Simulation summary

Compound  Space group  System  Theory  Result
Cd2Zn4STe2Se3  #8  biaxial ε_∥ = -2%, (001) plane  PET-MAD-S 1.6 (machine-learned potential)  energy relative to the unstrained cell 6.935 meV/atom; mean in-plane stress, positive in tension -2.161 GPa
ZrGeO4  #125  +2% biaxial strain in (001), no Poisson relaxation  PET-OMAD-S (machine-learned potential)  energy relative to the unstrained cell 12.53 meV/atom; mean in-plane stress, positive in tension 9.376 GPa
CeZnIn  #194  biaxial ε_∥ = +2.25%, (11-20) plane  SevenNet-0 (machine-learned potential)  energy relative to the unstrained cell 3.263 meV/atom; mean in-plane stress, positive in tension 0.963 GPa
CsHgNO3Cl2  #194  biaxial ε_∥ = -0.5%, (10-10) plane  DFT-PBEsol  energy relative to the unstrained cell 0.164 meV/atom; mean in-plane stress, positive in tension -0.097 GPa
RbKH2S2O6  #1  +3% strain along the [001] axis, no transverse cell relaxation  DFT-r2SCAN  energy relative to the unstrained cell 0.599 meV/atom; uniaxial stress, positive in tension 0.863 GPa
CaTiPb2O6  P4mm  +1.5% biaxial strain in the (001) plane  DFT-r2SCAN  energy relative to the unstrained cell 1.986 meV/atom; mean in-plane stress, positive in tension 1.398 GPa
KClF6  #166  +1.6% biaxial strain in (11-20), no Poisson relaxation  BLYP+D3  energy relative to the unstrained cell 2.040 meV/atom; mean in-plane stress, positive in tension 1.284 GPa
Mo2SSe3  #156  biaxial ε_∥ = -1.5%, (0001) plane  rev-vdW-DF2  energy relative to the unstrained cell 6.785 meV/atom; mean in-plane stress, positive in tension -3.594 GPa